| Formula | Symmetry | Case | measured | Functional | Calculated VBM–CBM gap [eV] |
|---|---|---|---|---|---|
| cubic Fr2KLuI6 | Fm-3m | - | - | HSE06 | 4.51 |
| orthorhombic Ag2GeTe3 | Cmc21 | - | Ag2GeTe3 (phase not stated): band gap 0.25 eV (existence of the compound disputed) | HSE06 | 0.71 |
| monoclinic Sn3STe2 | Cm | - | - | LC-ωPBE | 3.65 |
| rhombohedral Ti3O | R-3c | - | - | HSE06 | 0.00 |
| B4 zinc oxide | - | - | band gap 3.37 eV (300 K) | M06-2X | 6.04 |
| Ge2N2O | Imm2 | +1.6% biaxial strain in the (001) plane | - | r2SCAN | 2.91 |
| trigonal PtAu2 | P-3m1 | - | - | r2SCAN | 0.00 |
| ZnSiN2 | R3m | at 9 GPa | - | CAM-B3LYP | 5.55 |
| trigonal SrGa2Ge2O8 | P-3 | - | - | HSE06 | 4.90 |
| rhombohedral BeZnSeTe | R3m | +4.5% [1-100] uniaxial strain | - | DSH | 2.47 |
| orthorhombic NbVFe | Imma | (010)-plane biaxial strain: +1.2% | - | HSE06 | 0.00 |
| hexagonal Sc5C3N | P63mc | - | - | GW (G0W0@HSE06) | 0.63 |
| orthorhombic MnCoPtNi | Pmmm | (001)-plane biaxial strain: +0.75% | - | LDA | 0.00 |
| cubic NbCo4Al | F-43m | +1.5% [001] uniaxial strain, lateral dimensions fixed | - | SG4 | 0.00 |
| LaRhP | I41md | -0.8% uniaxial strain along [110] | unstrained LaRhP (I41md): band gap 0 eV (a metal, no gap) | HSE06 | 0.00 |
| WMo2Se2Te4 | P3m1 | - | - | HISS | 0.84 |
| In3PTe2 | I4/mmm | - | - | TM | 0.00 |
| SrBaCu2As2 | P-3m1 | - | - | WC | 0.00 |
| trigonal Hf2Ru | P-3m1 | - | - | HSE12 | 0.00 |
| orthorhombic Li2GeSe3 | Imm2 | (001)-plane biaxial strain: +1% | - | HSE06 | 1.53 |
| tetragonal Al6PAs5 | P-4m2 | pressure: 2 GPa | - | GW (G0W0@r2SCAN) | 2.14 |
| trigonal InGaSSe | P3m1 | - | - | r2SCAN+D3(BJ) | 0.96 |
| orthorhombic lithium hydrosulfide (LiHS) | Ama2 | - | - | PBE0 | 5.39 |
| tetragonal FrCsAt2 | P4/mmm | - | - | HSE06 | 3.56 |
| Li2NaTaS4 | P-42m | +4.5% biaxial strain in the (001) plane, other dimensions held | - | GW (G0W0@HSE06) | 6.06 |
| CuBiOTe | P4/nmm | -0.75% uniaxial strain along [100] | unstrained CuBiOTe (P4/nmm): band gap 0.4 eV (approximate value) | r2SCAN+SOC | 0.00 |
| trigonal diyttrium carbide (Y2C) | P-3m1 | - | Y2C (R-3m): band gap 0 eV (metallic, no gap) | HSE03+SOC | 0.00 |
| orthorhombic SrCaIr4Ge4 | Cmmm | (001)-plane biaxial strain: +1.5% | - | HISS | 0.00 |
| cubic Mn2CoGe | F-43m | -3% biaxial strain parallel to (001), zero out-of-plane strain | - | HSE06 | 0.00 |
| Na2ThP2 | P-3m1 | +3% uniaxial strain along [0001] | - | r2SCAN | 1.70 |
| monoclinic NaAlSe2 | C2/c | (001)-plane biaxial strain: -1.6% | - | HISS | 4.08 |
| orthorhombic hafnium digermanide (HfGe2) | Fddd | - | HfGe2 (Cmcm): band gap 0 eV (a metal, no gap) | HSE06 | 0.00 |